Calculations on a neutral O vacancy in SrMnTeO6 (P312) (27-atom cell, from the pure elements) with LDA (remark: doubtful: it includes the strain energy of another functional's geometry) yield an E_f of 3.44 eV.
With r2SCAN+rVV10, we obtain for a (100) slab of ZnCu3Ni4 (I4/mmm) (7.9 Å thin film) a surface energy σ of 2.27 J m-2.
Calculations on Ba3NaSbO6 (R-3c) with r²SCAN yield a lattice parameter a of 10.28 angstrom and a c-axis lattice parameter of 11.95 angstrom.
With HISS+SOC, we obtain for a (010) slab of Al2Ga3PAs4 (Cm) (8.0 Å thin film) a VBM depth below vacuum of 5.93 eV.
With LDA, we obtain for a 2D sheet of TiSTe (P2/m) (number of layers: 2) an electronic DOS in a window of about ±0.2 eV centered on the Fermi energy of 0.311 states/eV per atom.
With PBEsol, we obtain for a (010) slab of Sc3SiSe2 (C2/c) (5.7 Å thin film) an electronic DOS in a window of about ±0.2 eV centered on the Fermi energy of 0.585 states/eV per atom.
With r²SCAN, we obtain for V2KBr5Cl (Cm) an electronic DOS in a window of about ±0.4 eV centered on the Fermi energy of 0.434 states/eV per atom, a DOS spin polarization near E_F of 100 %, a largest single-site spin moment (m_max) of 2.327 Bohr magnetons and an E_mix (ref. KV2Cl6 and KV2Br6, both P-31m) of -5.554 meV per atom.
Calculations on a (100) slab of layered perovskite VSr2O4 (3.8 Å thin film) with vdW-DF yield a magnetic moment of 0.14 μ_B/atom.
Calculations on Al8Mo2Ti (Cm) with MGGAC yield an electronic DOS in a window of about ±0.4 eV centered on the Fermi energy of 0.373 states/eV per atom.
Calculations on Ge2Si3 (C2/c) with PET-MAD-S 1.6 (machine-learned potential) yield a volume of 21.1 Å³/atom.
With GAM, we obtain for V_Al× (site 3 of 3) in Al5Cu (P-6m2) (24 atoms per supercell) an electronic DOS in a window of about ±0.4 eV centered on the Fermi energy of 0.384 states/eV per atom.
Calculations on a (110) slab of InIrO4 (I41md) (4.6 Å thin film) with r²SCAN yield a calculated VBM–CBM gap of 0.28 eV.